compound, theory, remark, thermodynamic energy threshold E_thr at 0 K [eV]
the gas-phase ion-pair formation e⁻ + Hf(GeH3)(NMe2)3 → Hf(NMe2)3⁺ + GeH3⁻ + e⁻, PBE0-D3(BJ)//ωB97X-D3(BJ), not checked against measurements, 6.78